Computed values

formula & symmetry & system & functional & remark & result \\
\hline
TiNH & P4/nmm & - & DFT (r2SCAN) & - & optical reflectance for 589 nm light 38.43 %; index of refraction n for 589 nm light 4.189; index of refraction n for 193 nm light 2.189; extinction coefficient κ (λ = 193 nm) 1.695 \\
WO$_{3}$ & P4/nmm & Fe-on-W substitution, 12.5% Fe & DFT (r2SCAN) & - & optical reflectance for 589 nm light 19.87 %; index of refraction n for 589 nm light 2.566; index of refraction n for 193 nm light 0.889; extinction coefficient κ (λ = 193 nm) 1.427 \\
Ag$_{2}$Cu$_{3}$Rh$_{4}$ & Imm2 & - & DFT (r2SCAN) & - & optical reflectance for 589 nm light 67.50 %; index of refraction n for 589 nm light 2.867; extinction coefficient κ (λ = 589 nm) 4.509; index of refraction n for 193 nm light 0.918; extinction coefficient κ (λ = 193 nm) 1.763 \\
InAuAg$_{2}$ & Fm$\bar{3}$m & - & v2-sregTM & doubtful & optical reflectance for 589 nm light 68.54 %; index of refraction n for 589 nm light 1.674; index of refraction n for 193 nm light 1.144 \\
VNbTaN$_{3}$ & P3m1 & - & DFT (PBEsol) & - & optical reflectance for 589 nm light 47.60 %; index of refraction n for 589 nm light 4.523; index of refraction n for 193 nm light 2.500 \\
PdPbBa$_{2}$O$_{4}$ & I4/mmm & - & TASK & - & optical reflectance for 589 nm light 33.71 %; index of refraction n for 589 nm light 3.519; extinction coefficient κ (λ = 589 nm) 0.901; index of refraction n for 193 nm light 1.767; extinction coefficient κ (λ = 193 nm) 0.693 \\
Ge$_{8}$Se$_{2}$TeS$_{5}$ & Cm & - & HLE16 & - & optical reflectance for 589 nm light 55.66 %; extinction coefficient κ (λ = 589 nm) 3.001; index of refraction n for 193 nm light 1.087; extinction coefficient κ (λ = 193 nm) 1.917 \\
GaZr$_{4}$C & P4/mcc & - & DFT (PBEsol) & - & optical reflectance for 589 nm light 57.79 %; index of refraction n for 589 nm light 2.545; extinction coefficient κ (λ = 589 nm) 3.399; index of refraction n for 193 nm light 1.984; extinction coefficient κ (λ = 193 nm) 2.458 \\
TaKO$_{3}$ & Pm$\bar{3}$m & - & DFT (PBEsol) & doubtful: two programs disagree under PBEsol & optical reflectance for 589 nm light 19.48 %; extinction coefficient κ (λ = 193 nm) 1.471 \\
CuLuO$_{3}$ & R$\bar{3}$c & - & BEEF-vdW & - & optical reflectance for 589 nm light 41.80 %; index of refraction n for 589 nm light 1.872; extinction coefficient κ (λ = 589 nm) 2.149; index of refraction n for 193 nm light 2.457; extinction coefficient κ (λ = 193 nm) 0.544 \\
NaHS & Pmc2$_{1}$ & - & evGW0@r2SCAN & - & optical reflectance for 589 nm light 5.076 %; index of refraction n for 589 nm light 1.582; extinction coefficient κ (λ = 589 nm) 0.000; index of refraction n for 193 nm light 1.912; extinction coefficient κ (λ = 193 nm) 0.136 \\
MoGe2 & Pnma & - & DFT (r2SCAN) & - & optical reflectance for 589 nm light 47.37 %; index of refraction n for 589 nm light 5.118; extinction coefficient κ (λ = 589 nm) 1.212; index of refraction n for 193 nm light 1.890; extinction coefficient κ (λ = 193 nm) 3.440 \\